Simulation summary

HSE06 gives K2S3 (Cmc21) a theoretical least direct gap of 2.43 eV.
r²SCAN gives Sc4GeS2 (I4/mmm) a formation energy of -1.43 eV per atom.
r²SCAN gives Cu2ZnSiTeS3 (Cm) a bulk modulus of 76 GPa.
r²SCAN predicts that the (001) surface of YPd5As (P4/mmm) has a work function of 5.16 eV.
r2SCAN+rVV10 predicts that Ag2MgGeTe4 (I-4) has a shear modulus of 13 GPa and a Young's modulus of 36 GPa.
r²SCAN predicts that Rb3ScNb2O8 (P-3m1) has a volume of 17.6 Å³ per atom.
r²SCAN predicts that Pu2Cu17 (R-3m) has a density of 10.07 g/cm³, an energy above competing phases of 11 meV/atom, a cohesive energy of 3.86 eV/atom and a states at Fermi level of 0.55 per eV per atom.
r2SCAN+rVV10 predicts that luzonite-type In0.25Ga0.75P has a density of 4.35 g/cm³, an energy above competing phases of 24 meV/atom and a cohesive energy of 3.69 eV/atom.